PBE predicts that orthorhombic U₂Ir₂SnGe₃ (Immm, orthorhombic) has a magnetic moment of 0.0 μB/atom.
r2SCAN gives tetragonal Be₅As₂Se₂ (P4̄m2, tetragonal) a magnetic moment of 0.0 μB/atom.
r2SCAN gives Li2BC3N3 (Pmmn) a magnetic moment of 0.0 μB/atom.
r2SCAN predicts that hexagonal NaAuSb (P6₃mc, hexagonal) has a magnetic moment of 0.0 μB/atom.
r2SCAN predicts that orthorhombic LiBaLuS₃ (Cmcm, orthorhombic) has a magnetic moment of 0.0 μB/atom.
HSE06 predicts that trigonal LiCaAlF₆ (LiCAF) (P31c, trigonal) has a magnetic moment of 0.0 μB/atom.
PBE gives orthorhombic Rb₅Ag₂F₈ (Immm, orthorhombic) a magnetic moment of 0.1 μB/atom.
r2SCAN+rVV10 gives Rb2KAuSe2 (R3m) a magnetic moment of 0.0 μB/atom.
r2SCAN+rVV10 predicts that monoclinic MnNb₂S₄ (C2, monoclinic) has a magnetic moment of 0.5 μB/atom.
PBE gives orthorhombic K₂Ni₃S₄ (Fddd, orthorhombic) a magnetic moment of 0.0 μB/atom.
r2SCAN+U predicts that gadolinium orthoferrite perovskite has a magnetic moment of 0.0 μB/atom. Experimentally, it has a saturation moment per atom of 0.0098 μB (orthoferrite, in a saturating field, weak ferromagnetic moment of canted antiferromagnet).
r2SCAN predicts that monoclinic TcO(SO₄)·H₂O (C2/m, monoclinic) has a magnetic moment of 0.3 μB/atom.